Simulation summary

We ran ωB97M-V//PBE0-D3(BJ) on the gas-phase reaction AlH(CH3)2 → AlH(CH3) + CH3 (remark: not checked against measurements) and found that its enthalpy change for the reaction at 298 K is 355.8 kJ/mol. We ran r2SCAN with a full core hole on an O atom (neighbours Ga at 1.86 Å (which has 4 O), In at 2.20 Å (5 O), In at 2.20 Å (6 O), In at 2.25 Å (5 O)) in amorphous In-Ga-O with In:Ga = 3:1 (defect-free, melt-quenched sample 4, broadened by 1 eV, energy scale aligned to the experimental peak of ZnO) (remark: such values missed their lab check; a learned potential made the glass) and found that its photon energy at which the O K-edge absorption cross section first reaches 0.25 Mb is 532.16 eV, its E_centroid (O K-edge XAS, 528–548 eV) is 538.24 eV, its location of the 1st of 2 maxima in the O K-edge absorption cross-section is 534.5 eV and its O K-edge NEXAFS peak energy (2nd peak out of 2) is 538.8 eV. When a freestanding ZrO2 membrane with (100) faces and 6 cation layers, derived from the polar oIII polymorph (Pca2_1) (polar axis ∥ c, biaxial strain ε = +1.5%, uncapped) is calculated with r2SCAN+rVV10 (remark: not checked against measurements; it may have no barrier to the lower form; only metastable; the k-mesh can miss a band edge), the ionization energy averaged over both surfaces is 7.42 eV, the electron affinity averaged over both surfaces is 3.51 eV and the theoretical energy gap (counting any surface states) is 3.91 eV. We ran binary-encounter-Bethe (BEB) theory on Hartree-Fock orbitals with an ωB97M-V threshold on gaseous Ti(CF3)Cl3 (name: trichloro(trifluoromethyl)titanium) (remark: not checked against measurements; Hartree-Fock's electronic state may differ from DFT's) and found that its ionization rate constant Kiz for Maxwellian electrons at Te = 2 eV is 1.3e-16 m³/s, its ionization rate constant Kiz for Maxwellian electrons at Te = 3 eV is 1.5e-15 m³/s, its ionization rate constant Kiz for Maxwellian electrons at Te = 5 eV is 1.3e-14 m³/s and its ionization rate constant Kiz for Maxwellian electrons at Te = 10 eV is 8.4e-14 m³/s.